Calculated properties

When MnFePd5Cd (space group P4/mmm) is calculated with r²SCAN, the magnetization M is 0.00 μB per atom. We ran r²SCAN on the BaMg2P2 (10-11) surface (space group P-3m1, no. 164) and found that its E_vac − E_VBM is 3.75 eV.